Simulation summary

CdPt3O6 (Cmmm, no. 65) by r2SCAN (remark: without LO-TO splitting) => highest zone-center phonon frequency 691 cm-1
LiYS2 (I4_1/amd, no. 141) by r2SCAN (remark: without LO-TO splitting) => highest zone-center phonon frequency 293 cm-1